cubic Al2Pd (Fm-3m), biaxially strained by +3.6% in the (001) plane by MEAM (force field) → energy relative to the unstrained cell 13.96 meV/atom, mean in-plane stress, positive in tension 3.954 GPa